Simulation summary

Ga5P3Se3 (space group Pmm2); SCAN+rVV10; electron effective mass 0.21 mₑ
Hf2NbBi (space group P4/mmm); HISS; bulk modulus B 131 GPa
hexagonal LiO (space group P63/mmc), +1.6% biaxial strain in the (0001) plane, other dimensions held; PBEsol; E(ε) − E(0) 2.204 meV atom⁻¹; mean in-plane normal stress in the tension-positive convention 3.469 GPa
Ga6N2P3As (space group P3m1), biaxially strained by +2% in the (0001) plane; r2SCAN; average volume per atom 18.1 Å³/atom
BaAgAl (space group P4/nmm); PET-OMat-S (machine-learned potential) (remark: without LO-TO splitting); highest optical phonon frequency at Γ 214 cm-1
RbGaC2O6 (space group R-3); mBEEF; electron effective mass 1.01 mₑ
Rb2YGaBr6 (space group R-3); PBEsol (remark: doubtful: the cell is unstable against strain in DFT); elastic constant C11 25.90 GPa; elastic constant C12 18.34 GPa; elastic constant C13 11.57 GPa; elastic constant C33 15.27 GPa; elastic constant C44 -3.05 GPa
Ba9TeSe2 (space group C2/m); PET-OMAD-S (machine-learned potential); GH 5.80 GPa; Hill Young's modulus EH 14.80 GPa; maximum zone-centre vibrational frequency of the computational cell 125.4 cm-1; mixing energy relative to Ba3Se and Ba3Te in the R-3m structure 2.565 meV atom⁻¹; νH 0.277; longitudinal sound speed in the polycrystalline material 2.153 km/s
LaScGa2 (space group P4/mmm); PBEsol (remark: without LO-TO splitting); highest optical phonon frequency at Γ 201 cm-1
BiPTe2I2 (space group Pm); HSE06+D3(BJ); average volume per atom 32.4 Å³/atom
In5P3As2 (space group I-4m2); r2SCAN; elastic constant C13 49.81 GPa; elastic constant C33 91.40 GPa; elastic constant C44 42.55 GPa; νH 0.284; theoretical Vickers hardness (Hv, empirical model) 4.857 GPa; longitudinal sound speed in the polycrystalline material 4.593 km/s
ZnCdSn2Sb4 (space group I-4); B3PW91; calculated lowest direct band-gap energy E_dir 0.277 eV
rhombohedral Bi2Te3 (space group R-3m), -3% [11-20] uniaxial strain; SevenNet-l3i5+D3(BJ) (machine-learned potential); lowest zone-centre optic mode frequency (negative when imaginary) 37.93 cm-1
HgZn4SSe4 (space group I-4m2); Stillinger-Weber (force field); average volume per atom 23.2 Å³/atom
MgZn4Se4Te (space group Imm2); HSE06; calculated lowest direct band-gap energy E_dir 2.161 eV
PtPbS (space group Pca21); LDA (remark: doubtful: it includes the strain energy of another functional's geometry); ΔEf -0.44 eV atom⁻¹
PdGaO2 (space group R-3m); MS-B86bl; density of electronic states g(E) within roughly 0.4 eV on either side of the Fermi level 0.141 states/eV per atom
Al4P3N (space group R3m); HSE06 (remark: doubtful: it includes the strain energy of another functional's geometry); ΔEf -0.66 eV atom⁻¹
MgCu2GeTe4 (space group I-42m), at 6 GPa; HISS; calculated lowest direct band-gap energy E_dir 1.622 eV
V3Pd2 (space group I4/mmm); HSE06; ΔEf -0.29 eV atom⁻¹
Fr4Na4Te3Se (space group I4mm), uniaxially strained by +3% along [110], zero transverse strain; HSE06; average nearest-neighbor distance ⟨dNN⟩ 3.360 Å; shortest bond length from Te to its first coordination sphere 3.156 Å; maximum first-shell bond length around tellurium 3.257 Å
chalcopyrite AgGaSe2 (space group I-42d); r2SCAN; density 5.604 g/cm3; average nearest-neighbor distance ⟨dNN⟩ 2.480 Å; unit-cell parameter a 6.009 Å; c 11.02 Å; mean bond length between the Se site and its 4 nearest neighbours 2.536 Å [measured: density 5.741 g/cm³ (tetragonal, single crystal), a = 5.98, c = 10.88 Å (chalcopyrite, 298 K)]
Hf5S2Se6Te2 (space group P3m1); optB88-vdW; density of electronic states g(E) within roughly 0.4 eV on either side of the Fermi level 0.210 states/eV per atom
Be4ZnSe5 (space group I-4m2); PBEsol+U; direction-averaged hole mass mh (harmonic mean) 0.381 mₑ
Ge2Si (space group P3m1); CAM-B3LYP; calculated bandgap energy 3.63 eV
Rb2Na2ThO4 (space group C2/m); r2SCAN+D4; ΔEf -2.31 eV atom⁻¹
Nb3CN2 (space group P-62m); r2SCAN; density of electronic states g(E) within roughly 0.2 eV on either side of the Fermi level 0.432 states/eV per atom; unscreened plasma energy averaged over polarisation directions 3.503 eV; Drude plasma frequency for light polarized in the basal plane 3.526 eV; Drude plasma frequency for light polarized along c 3.458 eV; direction-averaged ρλ 14.91 10⁻¹⁶ Ω m²; basal-plane ρλ 14.75 10⁻¹⁶ Ω m²
BaSr3S4 (space group P4/mmm); r2SCAN; elastic constant C13 18.54 GPa; elastic constant C33 112.8 GPa; elastic constant C44 24.60 GPa; νH 0.237; longitudinal sound speed in the polycrystalline material 4.955 km/s; transverse sound velocity vt of the polycrystalline aggregate 2.910 km/s
In3GaN4 (space group P3m1); HSE06; calculated bandgap energy 0.99 eV
Ag4Mg2InGa (space group P4/mmm); HSE06; average volume per atom 18.2 Å³/atom
VAs2 (space group P6422); PBEsol; ΔEf -0.09 eV atom⁻¹
InB3P4 (space group Cm); HISS (remark: doubtful); calculated lowest direct band-gap energy E_dir 1.219 eV